First-principles data

| Formula | Case | Functional | Energy relative to the unstrained cell [meV/atom] | Mean in-plane stress, positive in tension [N/m] |
|---|---|---|---|---|
| ZrMoS4 | sheet, +2.4% biaxial strain in its plane | PET-OMat-S (machine-learned potential) | 14.49 | 2.716 |